When the (100) surface of LaSc2Ga4 [#71] (thickness t = 10.2 Å) is calculated with vdW-DF2, the work function is 4.04 eV.

When the (110) surface of VMnAl2 [#216] (thickness t = 4.1 Å) is calculated with HLE16 (remark: doubtful), the work function is 4.64 eV.

We ran HSE06 on the (110) surface of BaCd2 [Imma] (8.8 Å film) and found that its work function is 2.77 eV.

We ran rVV10 on a two-dimensional structure of Ni2PTe2 [#194] (2-layer) (remark: doubtful) and found that its work function is 4.58 eV.

We ran r²SCAN on a (10-10)-cut slab of Nb2CoAl3 (around 13 Å in thickness, indices relative to the ordered structure's axes, outermost Al exchanged for Ti) and found that its work function is 3.73 eV.

We ran vdW-DF-C09 on a two-dimensional structure of HfZrSeTe3 [#8] (layer count 1) and found that its work function is 4.91 eV.

We ran GGA-PBEsol on the (001) surface of Ti2Ta2C3 [#12] (thickness t = 15.5 Å) and found that its work function is 3.25 eV.

When the (001) surface of RbCuTe3 [#15] (thickness t = 15.4 Å) is calculated with r2SCAN+SOC, the work function is 4.81 eV.

When the (100) surface of Ir8Co [#139] (thickness t = 8.0 Å) is calculated with GGA-PBEsol, the work function is 5.03 eV.

When the (100) surface of SrCo2PAs [#107] (thickness t = 3.8 Å) is calculated with PBEsol+SOC, the work function is 4.57 eV.

We ran r²SCAN on the (0001) surface of MgAg3 [#194] (thickness t = 7.1 Å) and found that its work function is 4.25 eV.

We ran HSE06 on the (11-20) surface of AgAuPdSn [P3m1] (6.2 Å film) and found that its work function is 4.40 eV.

When the (110) surface of PtGaGe [#216] (thickness t = 4.2 Å) is calculated with LDA, the work function is 4.91 eV.

We ran r2SCAN+SOC on the (010) surface of Ba3LaS4 [#13] (thickness t = 8.7 Å) and found that its work function is 1.39 eV.

We ran HSEsol on the (101) surface of ordered Ta0.8Nb0.2Mo [#123] (thickness t = 9.4 Å) and found that its work function is 3.94 eV.

When the (100) surface of Ag7Al [I4/mmm] (6.1 Å film) is calculated with GGA-PBEsol, the work function is 4.44 eV.

When a (10-10)-cut slab of ScZr2Zn6 (t_film ≈ 13 Å, surface ∥ parent {11-20}_hex, In replacing the outermost Zn) is calculated with BEEF-vdW, the work function is 4.56 eV.

We ran r2SCAN+SOC on the (110) surface of CaLaIrCu [#38] (thickness t = 8.6 Å) and found that its work function is 3.08 eV.

When the (101) surface of RuCuAl4 [P4/nbm] (11.7 Å film) is calculated with r²SCAN, the work function is 4.71 eV.

We ran r²SCAN on the (110) surface of Co4ZnGa3 [#123] (thickness t = 4.0 Å) (remark: doubtful) and found that its work function is 4.54 eV.

We ran HSE06 on the (110) surface of Y4ScAg5 [P4/mmm] (9.9 Å film) and found that its work function is 3.29 eV.

We ran PBEsol+D3(BJ) on the (100) surface of BaMgAg [#139] (thickness t = 9.4 Å) and found that its work function is 2.72 eV.

We ran GGA-PBEsol on a (100) film of Y4Ru3Ni (about 7 Å thick ({110} on the underlying cubic axes)) and found that its work function is 3.84 eV.

When the (100) surface of MgAg3ZnGa [#11] (thickness t = 14.8 Å) is calculated with rMS-RPBEl, the work function is 3.97 eV.

When a (110)-cut slab of LaCu2 (roughly 13 Å in thickness, outermost Cu sites occupied by Ge) is calculated with HSE06, the work function is 3.65 eV.

We ran HSE06 on a (001)-cut slab of Y6Ru5Ag (around 7 Å thick, {110} surface in the parent cubic setting, substitutional Os on the outermost Ru sites) and found that its work function is 3.84 eV.

When the (100) surface of PtAgCu2 [#139] (thickness t = 6.0 Å) is calculated with r²SCAN, the work function is 4.89 eV.

When the (010) surface of Sc5HfN6 [C2/m] (9.5 Å film) is calculated with HSE03, the work function is 2.18 eV.

We ran r²SCAN on the (100) surface of Ti2Mo3Si3 [#72] (thickness t = 9.6 Å) and found that its work function is 3.95 eV.

When the (001) surface of Mg3PtPd [Cmcm] (9.1 Å film) is calculated with HSE06, the work function is 4.12 eV.

When the (110) surface of TaWGe2Si2 [P4/mmm] (4.6 Å film) is calculated with HSE06, the work function is 4.54 eV.

When a sheet of HfSbS4 [C2/m] (2 layers) is calculated with rVV10, the work function is 6.21 eV.